crystal  case  theory  remark  result
an Al vacancy near the interface of pseudomorphic Al0.25Ga0.75N on GaN(0001)  4.2 Å into the Al0.25Ga0.75N from interface 1, the Ga face, (0001), of GaN against Al0.25Ga0.75N, at a site bonded to 4 N  HISS  one site in one model; a metastable level in HSE06; the defect moves or rebonds away from this site; the same calculation in HSE06 missed its lab check  ε(+3/0) − E$_{VBM}$, GaN 1.15 eV
•Si≡N3 defect near the Si$_{3}$N$_{4}$/GaN(1$\bar{1}$00) interface  at a depth of 4.5 Å in amorphous Si$_{3}$N$_{4}$ from interface 1  HSE  one site in one model; a metastable level; this method missed its lab check  ε(0/-1) − E$_{VBM}$, GaN 3.21 eV
near-interface V_Al in a pseudomorphic Al$_{0.5}$Ga$_{0.5}$N/GaN(0001) heterostructure  Al$_{0.5}$Ga$_{0.5}$N side, 4.1 Å from interface 1, adjacent GaN (0001) with Ga polarity, 4 N bonded site  HSE  one site in one model; a metastable level; the defect moves or rebonds away from this site; a broken-symmetry spin state; this method missed its lab check  ε(+2/+1) − E$_{VBM}$, GaN 0.79 eV; CTL (+2/+1) depth below the GaN CBM 2.42 eV; ε(+2/+1) − E$_{VBM}$, Al$_{0.5}$Ga$_{0.5}$N 1.06 eV; CTL (+2/+1) depth below the Al$_{0.5}$Ga$_{0.5}$N CBM 3.09 eV
N vacancy with added Cl near the SiO$_{2}$/GaN(1$\bar{1}$00) interface  GaN side of interface 1, d = 0.5 Å  TASK  one site in one model; a metastable level in HSE06; includes a wider rearrangement of the stack; its depth differs with its charge; the same calculation in HSE06 missed its lab check  ε(+2/+1) − E$_{VBM}$, GaN 2.64 eV; ε(+1/0) − E$_{VBM}$, GaN 0.89 eV
V_Ga near the HfO$_{2}$/GaN(0001) interface  depth 4.2 Å in GaN, interface 2 = N-polar (000$\bar{1}$) GaN meeting HfO$_{2}$, 4 N nearest neighbours  HISS  one site in one model; the defect moves or rebonds away from this site; includes a wider rearrangement of the stack; not converged with the cell's size; the same calculation in HSE06 missed its lab check  ε(+4/+3) − E$_{VBM}$, GaN 0.99 eV
O on N's site with added H near the interface of Al2O3 on GaN(0001)  Al$_{2}$O$_{3}$/GaN interface 1, gallium-polar (0001) orientation of the GaN, 4.1 Å into the GaN  HISS  one site in one model; the passivant doesn't stay bonded at the defect; its depth differs with its charge; the same calculation in HSE06 missed its lab check  ε(+2/0) − E$_{VBM}$, GaN 3.00 eV
V_Ga near the Al$_{2}$SiO$_{5}$/GaN(0001) interface  GaN (0001) Ga-face against Al$_{2}$SiO$_{5}$, interface 1, 6.1 Å into GaN, site bonded to 4 N  r²SCAN  one site in one model; the defect moves or rebonds away from this site; not converged with the cell's size; the same calculation in HSE06 missed its lab check  ε(+3/0) − E$_{VBM}$, GaN 0.17 eV